Computed values

r2SCAN gives Hf4VBi2 in #140 a bare Drude plasma energy of 2.18 eV, a lowest principal unscreened plasma frequency of 1.44 eV, a lowest plasmon energy of 15.91 eV, a solar absorptivity of the opaque material of 49 %, a light transmittance τv of a 10 nm layer of 17 % and a width of the energy range where the principal components of Re ε differ in sign of 0.00 eV.

r2SCAN gives Sc6Ru5 in Immm a bare Drude plasma energy of 4.20 eV, a lowest principal unscreened plasma frequency of 3.63 eV, a lowest plasmon energy of 10.89 eV, a solar absorptivity of the opaque material of 43 %, a light transmittance τv of a 10 nm layer of 30 % and a width of the energy range where the principal components of Re ε differ in sign of 0.00 eV.

r2SCAN+rVV10 predicts that LaY2Sb3 in #164 has a bare Drude plasma energy of 1.84 eV, a lowest plasmon energy of 14.40 eV, a solar absorptivity of the opaque material of 60 %, a light transmittance τv of a 10 nm layer of 36 %, a width of the energy range where the principal components of Re ε differ in sign of 0.00 eV and a mean interband ε″ (800–2500 nm) of 9.4.

r2SCAN predicts that CaCuP in P-6m2 has a bare Drude plasma energy of 2.69 eV, a lowest principal unscreened plasma frequency of 2.12 eV, a lowest plasmon energy of 0.92 eV, a transparency window width above the plasmon energy of 0.80 eV, a solar absorptivity of the opaque material of 65 % and a light transmittance τv of a 10 nm layer of 33 %.

r2SCAN predicts that YMnGe in #62 has a bare Drude plasma energy of 1.15 eV, a lowest plasmon energy of 15.31 eV, a solar absorptivity of the opaque material of 52 %, a light transmittance τv of a 10 nm layer of 27 % and a mean interband ε″ (800–2500 nm) of 24.

r2SCAN predicts that TiNbAl2 in P4/mmm has a bare Drude plasma energy of 5.26 eV, a lowest principal unscreened plasma frequency of 5.06 eV, a lowest plasmon energy of 16.39 eV, a plasmonic figure of merit −ε′/ε″ at 633 nm of 0.11, a solar absorptivity of the opaque material of 40 % and a light transmittance τv of a 10 nm layer of 28 %.

r2SCAN gives MgZr3N in #47 a bare Drude plasma energy of 3.34 eV, a lowest principal unscreened plasma frequency of 2.41 eV, a lowest plasmon energy of 13.76 eV, a plasmonic figure of merit −ε′/ε″ at 633 nm of 0.11, a solar absorptivity of the opaque material of 44 % and a light transmittance τv of a 10 nm layer of 24 %.

r2SCAN gives Ba3LaAu2Ga6 in P6/mmm a bare Drude plasma energy of 3.19 eV, a lowest principal unscreened plasma frequency of 2.55 eV, a lowest plasmon energy of 10.56 eV, a plasmonic figure of merit −ε′/ε″ at 633 nm of 0.43, a solar absorptivity of the opaque material of 47 % and a light transmittance τv of a 10 nm layer of 45 %.

r2SCAN predicts that La6Zn2Al in #71 has a bare Drude plasma energy of 1.83 eV, a lowest plasmon energy of 11.16 eV, a plasmonic figure of merit −ε′/ε″ at 633 nm of 0.55, a solar absorptivity of the opaque material of 33 %, a light transmittance τv of a 10 nm layer of 24 % and a width of the energy range where the principal components of Re ε differ in sign of 0.00 eV.

r2SCAN gives YIrAl4 in #63 a bare Drude plasma energy of 4.48 eV, a lowest principal unscreened plasma frequency of 2.69 eV, a lowest plasmon energy of 16.31 eV, a plasmonic figure of merit −ε′/ε″ at 633 nm of 0.19, a solar absorptivity of the opaque material of 39 % and a light transmittance τv of a 10 nm layer of 23 %.

r2SCAN gives Fe2NiCuN in #123 a bare Drude plasma energy of 3.49 eV, a lowest plasmon energy of 12.11 eV, a solar absorptivity of the opaque material of 50 %, a light transmittance τv of a 10 nm layer of 30 % and a mean interband ε″ (800–2500 nm) of 26.

r2SCAN predicts that CaNiSi3 in #107 has a bare Drude plasma energy of 4.86 eV, a lowest principal unscreened plasma frequency of 3.91 eV, a lowest plasmon energy of 16.73 eV, a solar absorptivity of the opaque material of 41 %, a light transmittance τv of a 10 nm layer of 23 % and a width of the energy range where the principal components of Re ε differ in sign of 0.00 eV.

r2SCAN gives Pt2Al3 in #164 a bare Drude plasma energy of 5.54 eV, a lowest principal unscreened plasma frequency of 4.31 eV, a solar absorptivity of the opaque material of 48 %, a light transmittance τv of a 10 nm layer of 34 % and a mean interband ε″ (800–2500 nm) of 11.

r2SCAN predicts that Mg2Ru5AlP2 in #127 has a bare Drude plasma energy of 3.67 eV, a lowest principal unscreened plasma frequency of 2.94 eV, a lowest plasmon energy of 21.38 eV, a solar absorptivity of the opaque material of 48 %, a light transmittance τv of a 10 nm layer of 33 % and a width of the energy range where the principal components of Re ε differ in sign of 0.00 eV.

r2SCAN gives Sc4C2TeSe in #187 a bare Drude plasma energy of 2.66 eV, a lowest principal unscreened plasma frequency of 0.45 eV, a lowest plasmon energy of 18.27 eV, a solar absorptivity of the opaque material of 62 %, a light transmittance τv of a 10 nm layer of 32 % and a width of the energy range where the principal components of Re ε differ in sign of 0.06 eV.

r2SCAN gives ScCu4Si2 in #136 a bare Drude plasma energy of 3.86 eV, a lowest principal unscreened plasma frequency of 3.31 eV, a lowest plasmon energy of 16.94 eV, a plasmonic figure of merit −ε′/ε″ at 633 nm of 0.08, a solar absorptivity of the opaque material of 40 % and a light transmittance τv of a 10 nm layer of 32 %.

r2SCAN gives BaAg3Cd2 in P6/mmm a bare Drude plasma energy of 5.31 eV, a lowest principal unscreened plasma frequency of 4.26 eV, a lowest plasmon energy of 7.91 eV, a plasmonic figure of merit −ε′/ε″ at 633 nm of 1.3, a solar absorptivity of the opaque material of 27 % and a light transmittance τv of a 10 nm layer of 40 %.

r2SCAN predicts that Rh7Pt5 in #12 has a bare Drude plasma energy of 7.59 eV, a lowest principal unscreened plasma frequency of 7.32 eV, a plasmonic figure of merit −ε′/ε″ at 633 nm of 1.2, a solar absorptivity of the opaque material of 17 %, a light transmittance τv of a 10 nm layer of 12 % and a width of the energy range where the principal components of Re ε differ in sign of 0.00 eV.

r2SCAN predicts that Ir3Te2Se6 in #148 has a bare Drude plasma energy of 2.36 eV, a lowest principal unscreened plasma frequency of 1.71 eV, a lowest plasmon energy of 21.50 eV, a solar absorptivity of the opaque material of 59 %, a light transmittance τv of a 10 nm layer of 30 % and a width of the energy range where the principal components of Re ε differ in sign of 0.00 eV.

r2SCAN gives CaPt2Si in Pnma a bare Drude plasma energy of 3.76 eV, a lowest principal unscreened plasma frequency of 3.25 eV, a lowest plasmon energy of 14.73 eV, a solar absorptivity of the opaque material of 47 %, a light transmittance τv of a 10 nm layer of 29 % and a width of the energy range where the principal components of Re ε differ in sign of 0.00 eV.

r2SCAN gives Nb3Ni2 in #139 a bare Drude plasma energy of 4.93 eV, a lowest principal unscreened plasma frequency of 3.55 eV, a lowest plasmon energy of 11.28 eV, a solar absorptivity of the opaque material of 37 %, a light transmittance τv of a 10 nm layer of 14 % and a width of the energy range where the principal components of Re ε differ in sign of 0.00 eV.

r2SCAN+rVV10 gives Ba2NiAuAs2 in #187 a bare Drude plasma energy of 3.01 eV, a lowest principal unscreened plasma frequency of 0.23 eV, a lowest plasmon energy of 11.35 eV, a solar absorptivity of the opaque material of 60 %, a light transmittance τv of a 10 nm layer of 46 % and a width of the energy range where the principal components of Re ε differ in sign of 0.16 eV.

r2SCAN predicts that TaAlSi in #43 has a bare Drude plasma energy of 4.42 eV, a lowest plasmon energy of 19.55 eV, a solar absorptivity of the opaque material of 51 %, a light transmittance τv of a 10 nm layer of 24 %, a width of the energy range where the principal components of Re ε differ in sign of 0.00 eV and a mean interband ε″ (800–2500 nm) of 16.

r2SCAN gives Ta2NbSi6 in #21 a bare Drude plasma energy of 3.57 eV, a lowest principal unscreened plasma frequency of 3.15 eV, a lowest plasmon energy of 21.00 eV, a solar absorptivity of the opaque material of 50 %, a light transmittance τv of a 10 nm layer of 18 % and a width of the energy range where the principal components of Re ε differ in sign of 0.00 eV.